Computed values

We ran r²SCAN+rVV10 on a slab model of the tetragonal HfO<sub>2</sub> (112) surface (P42/nmc, free-standing, 4 cation layers) (clean slab, indexed to a 3.6 × 3.6 × 5.2 Å bulk cell) (remark: not checked against measurements; the film left that phase as it relaxed, and what it became depends on the search; the k-mesh can miss a band edge) and found that its ionisation energy (mean of both faces) is 5.67 eV, its electron affinity (mean of both faces) is 1.70 eV and its calculated band gap (counting any surface states) is 3.96 eV. We ran HSE06 on r²SCAN+rVV10 geometries on an unsupported 6-cation-layer (110) slab cleaved from ferroelectric o-Hf<sub>0.5</sub>Zr<sub>0.5</sub>O<sub>2</sub> (Pca21) ([001] polar axis, Hf and Zr on alternating atomic planes, pristine surfaces) (remark: not checked against measurements; the k-mesh can miss a band edge) and found that its ionisation energy (mean of both faces) is 6.55 eV, its electron affinity (mean of both faces) is 1.42 eV and its calculated band gap (counting any surface states) is 5.13 eV. When a slab model of the monoclinic ZrO<sub>2</sub> (-101) surface (P21/c, free-standing, 8 cation layers) (1 HF adsorbed on each surface per 35 Å² cell) is calculated with one-shot HSE06 on r²SCAN+rVV10 orbitals and geometries (remark: this method missed its lab check; sensitive to the arrangement of H; the k-mesh can miss a band edge), the ionisation energy (from the bulk band edge, mean of both faces) is 8.35 eV.